DFT results

monoclinic MgH4O2Br2 [C2/m], lattice parameters set to MgH4O2I2 values by HSE06 -> computed bandgap 5.11 eV
tetragonal ordered Mg0.5Cd0.5Sc4Zr [I4/mmm], ε_biax = +1.6% in the (110) plane, all other strains zero by PBEsol -> computed bandgap 0.00 eV
tetragonal Ca10CuAg [I4/mmm], -2.4% (110) biaxial strain by PBEsol -> computed bandgap 0.00 eV
orthorhombic B3NP2 [Imm2], -1.5% [010] uniaxial strain by PBEsol0 -> computed bandgap 2.21 eV
scheelite-type BaMoO4 [I41/a], +1.5% biaxial strain in the (001) plane by vdW-DF -> computed bandgap 3.75 eV; vs expt.: unstrained BaMoO4 (scheelite, I41/a): optical gap 4.47 eV (powder, ball-milled 30 min at 850 rpm, crystallite size 27 nm, UV-Vis absorption)
rhombohedral ordered MgS0.5Te0.5 [R3m], +4.5% shear, axes [1-100] and [0001] by HISS+SOC -> computed bandgap 2.37 eV
tetragonal CsAcF4 [P4/mmm] by HSEsol -> computed bandgap 8.01 eV
cubic MnRhTe [F-43m] by HSE06 -> computed bandgap 0.00 eV
rhombohedral KGdTe2 [R-3m], +1.6% [0001] uniaxial strain by r2SCAN -> computed bandgap 1.37 eV
Be3Cd3Se2Te4 [P3m1] by HSE06 -> computed bandgap 1.16 eV
Na2AgCl3 [Immm], +1% biaxial strain in the (001) plane by PBE0 -> computed bandgap 4.71 eV
rhombohedral Ga2LuAlS6 [R3] by r²SCAN+SOC -> computed bandgap 1.57 eV
cubic NbRuBi [F-43m] by OFR2 -> computed bandgap 0.53 eV
monoclinic WTiN [P2/m] by r2SCAN -> computed bandgap 0.00 eV
tetragonal Pd4Au4Ge [I4/mmm] by HSE12s -> computed bandgap 0.00 eV
tetragonal Ta3VMo2 [P4/mmm] by PBEsol -> computed bandgap 0.00 eV
orthorhombic ordered W1.5Mo0.5Co [Fmm2], lattice parameters set to Nb3MoCo2 values by MS1 -> computed bandgap 0.00 eV
orthorhombic NbMnIrNi [Pmmm] by r²SCAN+rVV10 -> computed bandgap 0.00 eV
tetragonal Sc2MoAl5 [I4mm] by HSE06 -> computed bandgap 0.00 eV
monoclinic GaIn2SbTe6 [Pm] by rVV10 -> computed bandgap 0.00 eV
tetragonal Y2CuO2 [I4/mmm], lattice parameters set to Y2AuO2 values by LDA -> computed bandgap 0.00 eV
CsYLuF7 [Amm2] by DD-r²SCANH -> computed bandgap 12.05 eV
monoclinic B4N3P [Pm] by PBEsol -> computed bandgap 0.75 eV
monoclinic Te2SeSO8 [Cm], +1% (010) biaxial strain by DD-r²SCANH -> computed bandgap 5.14 eV
tetragonal CaLa2In [P4/mmm] by HSE06 -> computed bandgap 0.00 eV
cubic FeMn [Pm-3m] by GW (G₀W₀@PBE) -> computed bandgap 0.00 eV
tetragonal Fe4Ni5 [I4/mmm] by r²SCAN+rVV10 -> computed bandgap 0.00 eV
tetragonal ordered Mg0.5Zn0.5O [P4/nmm], superlattice, 2/2 stacking by GW (G₀W₀@HSE06) -> computed bandgap 4.72 eV; vs expt.: Mg0.5Zn0.5O (alloy): band gap 4.5 eV (film, metastable solid solution)
MnPb2 [I4/mcm], +1.5% shear strain between [110] and [001] by PBEsol -> computed bandgap 0.00 eV
tetragonal NbPd2Al [P4/mmm], at p = 8 GPa by HISS -> computed bandgap 0.00 eV
In2AlGaSe4 [P1] by HSE06 -> computed bandgap 1.01 eV
tetragonal MnAg2 [P4/nmm], lattice parameters set to TiAg2 values by OFR2 -> computed bandgap 0.00 eV